## Ba2MgGa2P4 (C2/m)
HSE06 with spin–orbit coupling results
undoped Seebeck coefficient at 600 K in the density-of-states scattering model: -484 uV/K
undoped Seebeck coefficient at 900 K in the density-of-states scattering model: -336 uV/K